* hydroxylated α-cristobalite SiO2(101) (single silanols, 4.9 OH/nm²), band of the symmetric C-H stretch of CH3 bonded to Si (2 modes per cell) at the reacting site after the step O-H* + SiMe3(OEt) → O-SiMe2(OEt)* + CH4, 1.6 nm² cell: r²SCAN+rVV10 (remark: such values missed their lab check in r2SCAN+rVV10; the product may have lower forms) intensity-weighted centroid of the harmonic frequencies 3016 1/cm, Morse estimate of the anharmonic vibrational wave number 2889 1/cm, harmonic frequency with H replaced by D 2167 1/cm